Formula & System & Theory & Remark & Result \\
\hline
Ag substituting for Al at the Σ3 (112)[1-10] symmetric tilt grain boundary in RuAl with the CsCl structure & 1 solute atom per 0.87 nm² & RPBE & not checked against measurements; a lower, rearranged form isn't counted & E_seg at the most stable segregation site, relative to a substitutional site in bulk RuAl (negative if bound) -0.59 eV \\
Cl substituting for Al at the coincidence interface of RuAl(110) with Ta-terminated WC-type TaN(0001) & substituting for Al 3.4 Å from the interface plane, one solute atom per 1.51 nm², matched at 6:10 surface cells, rotated by 24.7°, TaN strained by 1.6% and -0.5% & r²SCAN & not checked against measurements; an idealized interface, with no sites tried inside the TaN & impurity segregation energy with respect to a substitutional lattice site in bulk RuAl (negative if bound) -0.27 eV \\
P substituting for Ru at the metastable form of the coincidence interface of RuAl(110) with O-terminated α-quartz SiO2(0001) & substituting on the most compressed Ru site, one solute atom per 1.26 nm², matched at 10:6 surface cells, rotated by 0°, SiO2 strained by 1.1% and -1% & r²SCAN & not checked against measurements; an idealized interface, with no sites tried inside the SiO2; the partner has distorted; the clean interface may be only metastable; the host has moments that may be an artifact; the interface was relaxed in a higher electronic state; the solute relaxes over 1 Å off that site & impurity segregation energy with respect to a substitutional lattice site in bulk RuAl (negative if bound) -1.35 eV \\
Cl substituting for Al at the coincidence interface of RuAl(110) with Ti-terminated TiN(111) & one solute atom per 1.64 nm², matched at 13:21 surface cells, rotated by 11.3°, TiN strained by 1.7% and -1.2% & r²SCAN & not checked against measurements; an idealized interface, with no sites tried inside the TiN & E_seg at the most stable segregation site, relative to a substitutional site in bulk RuAl (negative if bound) -1.50 eV \\